Calculations on trigonal CsFeW<sub>2</sub>O<sub>8</sub> (space group P-3m1) with r2SCAN+U yield a formation energy per atom of -2.1 eV per atom.
With r2SCAN+rVV10, we obtain for Rb5AuBi2 (space group C2/m) a formation energy per atom of -0.5 eV per atom.
With r2SCAN+U, we obtain for cubic La<sub>3</sub>Br<sub>7</sub> (space group Im-3m) a formation energy per atom of -2.1 eV per atom.
With r2SCAN+rVV10, we obtain for rhombohedral Cs<sub>3</sub>Mo<sub>2</sub>I<sub>9</sub> (space group R3m) a formation energy per atom of -1.0 eV per atom.
Calculations on tetragonal LaZnSi (space group I4<sub>1</sub>md) with PBE yield a formation energy per atom of -0.6 eV per atom.
Calculations on cubic Ti<sub>2</sub>MoZn (space group Fm-3m) with PBEsol yield a formation energy per atom of -0.2 eV per atom.
With r²SCAN, we obtain for UNpSe5 (space group P42mc) a formation energy per atom of -1.4 eV per atom.
Calculations on hexagonal BaAlC<sub>3</sub> (space group P6/mmm) with r2SCAN+rVV10 yield a formation energy per atom of -0.2 eV per atom.
With PBE, we obtain for NaLuSi2O6 (space group C2/c) a formation energy per atom of -2.9 eV per atom.
Calculations on Sr2BiO3I (space group P21/m) with r2SCAN+rVV10 yield a formation energy per atom of -2.2 eV per atom.
With r²SCAN, we obtain for cubic BaSrCaWO<sub>6</sub> (space group F-43m) a formation energy per atom of -3.0 eV per atom.
With r²SCAN, we obtain for monoclinic VTeS (space group P2<sub>1</sub>/m) a formation energy per atom of -0.8 eV per atom.